orthorhombic ZnSbI [Cmcm] by HSE06+D3 -> computed band gap Eg 1.19 eV
rhombohedral Fe2ScLaO6 [R3], neutral vacancy on the La sublattice, 40-atom simulation cell, with respect to the elemental phases by r2SCAN+rVV10 -> defect formation enthalpy ΔHf 9.82 eV
hexagonal SnZnHf4N2 [P-6m2] by BLYP -> mean density of states in a window of roughly ±0.4 eV centred on EF 0.361 states/eV per atom
AgCu2Al4 [I4mm] by PBEsol -> mean density of states in a window of roughly ±0.2 eV centred on EF 0.335 states/eV per atom
tetragonal Sn2Au3RuEr2 [P-4m2] by PET-OMat-S (machine-learned potential) (remark: doubtful: the cell and its end members may not have kept one structure) -> mixing enthalpy with respect to Fm-3m ErAu2Sn and Fm-3m ErRu2Sn 114.8 meV per atom
tetragonal NiCrSrP2 [I-4m2], substitutional Ti impurity at the Cr site, substituted fraction x = 1/5 by PBEsol -> energy of substitution -0.90 eV
tetragonal InAu3Sb2 [I4/mmm] by LDA (remark: doubtful: it includes the strain energy of another functional's geometry) -> E_f 0.03 eV/atom
orthorhombic Al4ScLa [Pmma] by r2SCAN -> a 5.484 Å, length of lattice vector b 5.598 Å, c-axis lattice parameter 7.884 Å
SnSi6C7 [R3], neutral Si vacancy (site 2 of 2), 28-atom cell, from the pure elements by MACE-MPA-0 (machine-learned potential) -> defect formation enthalpy ΔHf 5.79 eV
rhombohedral Sc4SiGe3O14 [R-3m] by OFR2 -> absorption edge at α = 10 μm⁻¹ 4.691 eV, R(589 nm) 14.38 %, optical constant n at 589 nm 2.221, imaginary refractive index (589 nm) 0.000, optical constant n at 193 nm 2.383, imaginary refractive index (193 nm) 1.194
rhombohedral DyNaSe2 [R-3m], (11-20)-oriented surface, 4.1 Å thick layer by HSE06 -> maximum atom-resolved spin moment 4.945 μB
AlB2-type yttrium disilicide, substitutional Li impurity at the Si site, substituted fraction x = 1/16 by PBEsol -> energy of substitution -0.88 eV
orthorhombic Zn2Cd2S3Se [Amm2], neutral Se-on-S antisite defect (site 1 of 2), 32-atom simulation cell, with respect to the elemental phases by AM05 (remark: doubtful: it includes the strain energy of another functional's geometry) -> defect formation enthalpy ΔHf 0.08 eV
monoclinic Al2Ga3P4Sb [Cm] by HSE06 -> computed largest eigenvalue gap in the neighborhood of the Fermi level 1.421 eV, computed E_LUMO − E_HOMO 1.421 eV
weberite-type InAg2MgF7, substitutional Hg impurity at the In site, substituted fraction x = 1/4 by r2SCAN -> net μ_spin per cell 1 μB, maximum atom-resolved spin moment 0.345 μB
aluminum, (001)-oriented surface, 10.0 Å thick layer by rSCAN -> mean density of states in a window of roughly ±0.2 eV centred on EF 0.404 states/eV per atom
6R-tantalum diselenide, substitutional Mg impurity at the Ta site (site 1 of 2), substituted fraction x = 1/8 by rVV10 (remark: doubtful: the cells may differ in a second way, such as a distortion that only some of them made, so their differences needn't come from the stated change) -> mean density of states in a window of roughly ±0.4 eV centred on EF 0.483 states/eV per atom
monoclinic HgSn3Zn2Mg2Te8 [C2] by PET-OMAD-S (machine-learned potential) -> E_f -0.25 eV/atom
YRh2As2 [P4/nmm], neutral Rh interstitial, 30-atom cell, from the pure elements by PET-OMAD-S (machine-learned potential) -> defect formation enthalpy ΔHf 1.47 eV
tetragonal PdRhY2 [P4/mmm], neutral vacancy on the Y sublattice, supercell of 32 atoms by HSE06 -> mean density of states in a window of roughly ±0.4 eV centred on EF 0.455 states/eV per atom
TaFeSi [Pnma], (100) surface, 6.1 Å film by r2SCAN+rVV10 (remark: doubtful: it includes the strain energy of another functional's geometry) -> specific surface energy 3.35 J m⁻²
Sr2BiF2, (101) film, about 8 Å thick (on the ordered crystal's own axes), with N for the outermost F by HSE06 -> computed band gap Eg 0.00 eV
hexagonal FeLa [P63/mmc], neutral vacancy on the La sublattice, supercell of 32 atoms by PBEsol -> mean radial displacement of the defect's first coordination shell (positive outward) -0.067 Å, maximum displacement of a host atom from its unrelaxed position 0.096 Å
CsNaHgTe2 [I-4m2], (100) surface, 11.9 Å film by HSE06 -> computed direct band gap 1.279 eV
Zn2SnSe4 [I-42m], Sb substituting for Sn, 1 in 5 by vdW-DF2 (remark: doubtful: it includes the strain energy of another functional's geometry) -> energy of substitution 1.03 eV
tetragonal Zr2MgAs2 [P4/mbm], substitutional Sc impurity at the Zr site, substituted fraction x = 1/12 by r2SCAN+SOC -> mean density of states in a window of roughly ±0.4 eV centred on EF 0.440 states/eV per atom
orthorhombic V2TaGe6 [C222], substitutional Hf impurity at the vanadium site, substituted fraction x = 1/8 by vdW-DF3-opt2 -> mean density of states in a window of roughly ±0.4 eV centred on EF 0.442 states/eV per atom
Cr [Pm-3n], (001) surface, 8.4 Å film by r2SCAN -> work function φ 4.95 eV; vs measured: Cr (Im-3m): work function = 4.44 eV (photoelectric)
trigonal RhRu4 [P-3m1], substitutional Pt impurity at the Ru site (site 1 of 4), 12.5% Pt doping by HISS -> mean density of states in a window of roughly ±0.4 eV centred on EF 0.722 states/eV per atom
trigonal ZrPt3TeSe7 [P3m1], substitutional Br impurity at the Se site (site 7 of 7), substituted fraction x = 1/21 by HSE06+D3(BJ) -> mean density of states in a window of roughly ±0.4 eV centred on EF 0.229 states/eV per atom
Y2Co2Zn [Immm], (100) surface, 8.1 Å film by PBEsol -> work function φ 3.46 eV
Sc3ZnN2 [P63/mmc], Co substituting for Zn, 1 in 8 by SevenNet-l3i5 (machine-learned potential) -> energy of substitution 1.67 eV